Calculated properties

With r²SCAN, we obtain for ZnAlPSe (No. 160) (remark: signs depend on the cell's orientation) an ions' part of the Pockels coefficient (r33) of 0.36 pm/V, an ions' part of the Pockels coefficient (r22) of -0.08 pm/V, an ions' part of the Pockels coefficient (r51) of -0.01 pm/V and an ions' part of the Pockels coefficient (r13) of -0.05 pm/V. With r2SCAN+rVV10, we obtain for FeOCl-type ZrNBr (at 600 K) a frequency below which heat is carried in 100 nm grains (50%) of 129 cm-1 and a frequency below which heat is carried in 100 nm grains (90%) of 548 cm-1. Calculations on Cs$_{2}$PbO$_{2}$ (No. 2) (at 300 K) with r2SCAN+rVV10 yield a frequency below which heat is carried in 100 nm grains (50%) of 25 cm-1 and a frequency below which heat is carried in 100 nm grains (90%) of 289 cm-1. Calculations on MgHg$_{4}$Te$_{5}$ (No. 156) with r2SCAN+rVV10 (remark: may be too low, without LO-TO splitting) yield a highest phonon frequency of 269 cm-1.